DFT results

- alpha-Al2O3 [R-3c], Zn on Al's site next to Zr on Al's site, in its lowest form at each charge: r2SCAN (remark: not checked against measurements) minimum principal component of the elastic dipole tensor for q = 0 (positive = expansive) 21.3 eV, P$_{2}$ (q = 0), elastic dipole tensor eigenvalue with P$_{1}$ ≤ P$_{2}$ ≤ P$_{3}$ (positive for expansion) 27.9 eV, largest principal value of the elastic dipole tensor in charge state 0 (positive for lattice expansion) 27.9 eV
- hafnon (hafnium silicate), complex of a substitutional N impurity at the O site and a vacancy on the O sublattice, in its lowest form at each charge: r2SCAN (remark: not checked against measurements) minimum principal component of the elastic dipole tensor, charge state +1, Fermi level at the valence band maximum (positive for expansion) -1.9 eV, elastic dipole tensor, middle principal component, q = +1, E$_{F}$ at VBM, positive if the defect expands the lattice 1.1 eV, highest elastic dipole principal value for the defect with charge +1, Fermi level at the top of the valence band (expansion positive) 10.7 eV
- HZO [#7], complex of a substitutional Ga impurity at the Hf site and a substitutional N impurity at the O site, an ordered alloy, in its lowest form at each charge: DD-r2SCAN (remark: not checked against measurements) minimum principal component of the elastic dipole tensor, charge state -2, Fermi level at the valence band maximum (positive for expansion) -2.2 eV, elastic dipole tensor, middle principal component, q = -2, E$_{F}$ at VBM, positive if the defect expands the lattice 4.3 eV, highest elastic dipole principal value for the defect with charge -2, Fermi level at the top of the valence band (expansion positive) 10.4 eV
- 3C-gallium phosphide, complex of a substitutional As impurity at the P site and a vacancy on the P sublattice, in the lowest form on its migration path: HSE06 (remark: not checked against measurements) minimum principal component of the elastic dipole tensor, charge state +1, Fermi level at the valence band maximum (positive for expansion) -7.2 eV, elastic dipole tensor, middle principal component, q = +1, E$_{F}$ at VBM, positive if the defect expands the lattice 1.7 eV, highest elastic dipole principal value for the defect with charge +1, Fermi level at the top of the valence band (expansion positive) 3.2 eV
- α-beryllium oxide, interstitial Sb atom, in the lowest form on its migration path: r2SCAN (remark: a rival form or path lies close; not checked against measurements) minimum principal component of the elastic dipole tensor, charge state -1, Fermi level at the valence band maximum (positive for expansion) 37.8 eV, elastic dipole tensor, middle principal component, q = -1, E$_{F}$ at VBM, positive if the defect expands the lattice 48.4 eV, highest elastic dipole principal value for the defect with charge -1, Fermi level at the top of the valence band (expansion positive) 67.7 eV
- cubic indium oxide, complex of a substitutional Ga impurity at the In site and a substitutional Mo impurity at the In site, in its lowest form at each charge: r2SCAN (remark: the supercell may bias an open shell's anisotropy; not checked against measurements) minimum principal component of the elastic dipole tensor, charge state +2, Fermi level at the valence band maximum (positive for expansion) -12.4 eV, elastic dipole tensor, middle principal component, q = +2, E$_{F}$ at VBM, positive if the defect expands the lattice -11.2 eV, highest elastic dipole principal value for the defect with charge +2, Fermi level at the top of the valence band (expansion positive) -8.2 eV
- zircon (ZrSiO$_{4}$), interstitial C atom, in the lowest form on its migration path: r2SCAN (remark: a rival form or path lies close; not checked against measurements) minimum principal component of the elastic dipole tensor, charge state -2, Fermi level at the valence band maximum (positive for expansion) 11.3 eV, elastic dipole tensor, middle principal component, q = -2, E$_{F}$ at VBM, positive if the defect expands the lattice 15.5 eV, highest elastic dipole principal value for the defect with charge -2, Fermi level at the top of the valence band (expansion positive) 23.0 eV
- diamond cubic silicon, complex of substitutional Zn and an interstitial H atom, in its lowest form at each charge: HSE06 minimum principal component of the elastic dipole tensor, charge state -1, Fermi level at the valence band maximum (positive for expansion) 4.6 eV, elastic dipole tensor, middle principal component, q = -1, E$_{F}$ at VBM, positive if the defect expands the lattice 6.4 eV, highest elastic dipole principal value for the defect with charge -1, Fermi level at the top of the valence band (expansion positive) 7.1 eV
- monoclinic hafnium oxide, complex of a substitutional Y impurity at the Hf site and an interstitial Cu atom, in its lowest form at each charge: r2SCAN (remark: not checked against measurements) minimum principal component of the elastic dipole tensor for q = 0 (positive = expansive) 8.3 eV, P$_{2}$ (q = 0), elastic dipole tensor eigenvalue with P$_{1}$ ≤ P$_{2}$ ≤ P$_{3}$ (positive for expansion) 13.0 eV, largest principal value of the elastic dipole tensor in charge state 0 (positive for lattice expansion) 23.0 eV
- c-boron nitride, complex of a substitutional S impurity at the N site and a substitutional Si impurity at the B site, in its lowest form at each charge: DD-r2SCAN (remark: the pair may not be bound; not checked against measurements) minimum principal component of the elastic dipole tensor, charge state +2, Fermi level at the valence band maximum (positive for expansion) 39.7 eV, elastic dipole tensor, middle principal component, q = +2, E$_{F}$ at VBM, positive if the defect expands the lattice 44.2 eV, highest elastic dipole principal value for the defect with charge +2, Fermi level at the top of the valence band (expansion positive) 44.2 eV
- MgO [Fm-3m], Al on Mg's site next to Ga on Mg's site, in its lowest form at each charge: HSE06 (remark: the pair may not be bound; not checked against measurements) minimum principal component of the elastic dipole tensor, charge state +2, Fermi level at the valence band maximum (positive for expansion) -3.1 eV, elastic dipole tensor, middle principal component, q = +2, E$_{F}$ at VBM, positive if the defect expands the lattice -2.8 eV, highest elastic dipole principal value for the defect with charge +2, Fermi level at the top of the valence band (expansion positive) -1.9 eV
- cubic yttrium oxide, interstitial C atom, in the lowest form on its migration path: r2SCAN (remark: a rival form or path lies close; not checked against measurements) minimum principal component of the elastic dipole tensor, charge state -2, Fermi level at the valence band maximum (positive for expansion) 5.5 eV, elastic dipole tensor, middle principal component, q = -2, E$_{F}$ at VBM, positive if the defect expands the lattice 8.1 eV, highest elastic dipole principal value for the defect with charge -2, Fermi level at the top of the valence band (expansion positive) 20.6 eV
- cubic Sc2O3 [Ia-3], Ga on Sc's site next to a vacancy of Sc, in the lowest form on its migration path: r2SCAN (remark: a rival form or path lies close; not checked against measurements) minimum principal component of the elastic dipole tensor, charge state -3, Fermi level at the valence band maximum (positive for expansion) 3.9 eV, elastic dipole tensor, middle principal component, q = -3, E$_{F}$ at VBM, positive if the defect expands the lattice 4.3 eV, highest elastic dipole principal value for the defect with charge -3, Fermi level at the top of the valence band (expansion positive) 9.9 eV
- beta-silicon nitride, complex of a substitutional B impurity at the Si site and a substitutional Hf impurity at the Si site, in its lowest form at each charge: HSE06 (remark: not checked against measurements) minimum principal component of the elastic dipole tensor, charge state -1, Fermi level at the valence band maximum (positive for expansion) 0.1 eV, elastic dipole tensor, middle principal component, q = -1, E$_{F}$ at VBM, positive if the defect expands the lattice 11.2 eV, highest elastic dipole principal value for the defect with charge -1, Fermi level at the top of the valence band (expansion positive) 11.9 eV
- zinc blende ZnS, complex of a substitutional Ag impurity at the Zn site and an interstitial H atom, in its lowest form at each charge: DD-r2SCAN (remark: not checked against measurements) minimum principal component of the elastic dipole tensor for q = 0 (positive = expansive) 7.0 eV, P$_{2}$ (q = 0), elastic dipole tensor eigenvalue with P$_{1}$ ≤ P$_{2}$ ≤ P$_{3}$ (positive for expansion) 8.2 eV, largest principal value of the elastic dipole tensor in charge state 0 (positive for lattice expansion) 8.2 eV
- C [Fd-3m], Be on C's site next to Ge on C's site, in its lowest form at each charge: HSE06 minimum principal component of the elastic dipole tensor, charge state -1, Fermi level at the valence band maximum (positive for expansion) 24.3 eV, elastic dipole tensor, middle principal component, q = -1, E$_{F}$ at VBM, positive if the defect expands the lattice 45.3 eV, highest elastic dipole principal value for the defect with charge -1, Fermi level at the top of the valence band (expansion positive) 45.3 eV
- alpha-quartz silica [#154], complex of a vacancy on the Si sublattice and an interstitial H atom, in its lowest form at each charge: HSE06 (remark: depends on the cell's size; not checked against measurements) minimum principal component of the elastic dipole tensor, charge state -1, Fermi level at the valence band maximum (positive for expansion) -27.1 eV, elastic dipole tensor, middle principal component, q = -1, E$_{F}$ at VBM, positive if the defect expands the lattice -7.4 eV, highest elastic dipole principal value for the defect with charge -1, Fermi level at the top of the valence band (expansion positive) 2.7 eV
- w-aluminum nitride, complex of a substitutional B impurity at the Al site and a substitutional S impurity at the N site, in its lowest form at each charge: HSE06 (remark: not checked against measurements) minimum principal component of the elastic dipole tensor, charge state -1, Fermi level at the valence band maximum (positive for expansion) 2.2 eV, elastic dipole tensor, middle principal component, q = -1, E$_{F}$ at VBM, positive if the defect expands the lattice 5.7 eV, highest elastic dipole principal value for the defect with charge -1, Fermi level at the top of the valence band (expansion positive) 19.9 eV
- wurtzite GaN [P63mc], Li on Ga's site next to P on N's site, in its lowest form at each charge: HSE06 (remark: not checked against measurements) minimum principal component of the elastic dipole tensor, charge state -1, Fermi level at the valence band maximum (positive for expansion) 9.3 eV, elastic dipole tensor, middle principal component, q = -1, E$_{F}$ at VBM, positive if the defect expands the lattice 17.2 eV, highest elastic dipole principal value for the defect with charge -1, Fermi level at the top of the valence band (expansion positive) 17.2 eV
- c-boron arsenide, interstitial Hf atom, in the lowest form on its migration path: HSE06 (remark: not checked against measurements) minimum principal component of the elastic dipole tensor for q = 0 (positive = expansive) 12.1 eV, P$_{2}$ (q = 0), elastic dipole tensor eigenvalue with P$_{1}$ ≤ P$_{2}$ ≤ P$_{3}$ (positive for expansion) 12.1 eV, largest principal value of the elastic dipole tensor in charge state 0 (positive for lattice expansion) 50.5 eV
- zincite (zinc oxide), complex of a substitutional Ga impurity at the Zn site and a substitutional Li impurity at the Zn site, in its lowest form at each charge: DD-r2SCAN (remark: not checked against measurements) minimum principal component of the elastic dipole tensor for q = 0 (positive = expansive) -3.9 eV, P$_{2}$ (q = 0), elastic dipole tensor eigenvalue with P$_{1}$ ≤ P$_{2}$ ≤ P$_{3}$ (positive for expansion) -3.7 eV, largest principal value of the elastic dipole tensor in charge state 0 (positive for lattice expansion) -3.6 eV
- rutile germanium dioxide, complex of a substitutional N impurity at the O site and a substitutional N impurity at the O site, in its lowest form at each charge: HSE06 (remark: the supercell may bias an open shell's anisotropy; not checked against measurements) minimum principal component of the elastic dipole tensor for q = 0 (positive = expansive) 4.9 eV, P$_{2}$ (q = 0), elastic dipole tensor eigenvalue with P$_{1}$ ≤ P$_{2}$ ≤ P$_{3}$ (positive for expansion) 7.3 eV, largest principal value of the elastic dipole tensor in charge state 0 (positive for lattice expansion) 8.7 eV
- 4H-silicon carbide [#186], complex of a substitutional Ge impurity at the Si site and a substitutional O impurity at the C site, in its lowest form at each charge: DD-r2SCAN (remark: not checked against measurements) minimum principal component of the elastic dipole tensor for q = 0 (positive = expansive) -5.6 eV, P$_{2}$ (q = 0), elastic dipole tensor eigenvalue with P$_{1}$ ≤ P$_{2}$ ≤ P$_{3}$ (positive for expansion) 7.0 eV, largest principal value of the elastic dipole tensor in charge state 0 (positive for lattice expansion) 20.9 eV
- rutile tin dioxide [#136], substitutional Fe impurity at the Sn site, in its lowest form at each charge: DD-r2SCAN (remark: the supercell may bias an open shell's anisotropy; not checked against measurements) minimum principal component of the elastic dipole tensor, charge state +1, Fermi level at the valence band maximum (positive for expansion) -15.8 eV, elastic dipole tensor, middle principal component, q = +1, E$_{F}$ at VBM, positive if the defect expands the lattice -15.2 eV, highest elastic dipole principal value for the defect with charge +1, Fermi level at the top of the valence band (expansion positive) -9.6 eV